* zincblende SiSn: PBEsol+SOC calculated smallest direct gap 0.459 eV
* monoclinic C₁₆H₁₂O₂ [P2₁/c]: r2SCAN+D3(BJ) (remark: doubtful: the cell isn't fully relaxed) calculated smallest direct gap 2.184 eV
* rhombohedral Pb₂Y₂ZnW₂O₁₂ [R3̄]: DFT (LDA) calculated smallest direct gap 2.505 eV
* rhombohedral RbBrCl₂ [R3̄m], -1% (0001) biaxial strain: RS-DDH calculated smallest direct gap 5.280 eV
* monoclinic Zr₂Hf₂S₇Se [Cm]: DFT-HSE06 calculated smallest direct gap 1.147 eV
* Ga2ScB3N6 [P-62m], on the lattice of Ga2AlB3N6: M06 calculated smallest direct gap 3.399 eV
* Ba2PbBi2 [Cmc21]: sX-LDA calculated smallest direct gap 0.432 eV
* monoclinic CaZrSi₂O₇ [C2]: vdW-DF calculated smallest direct gap 4.849 eV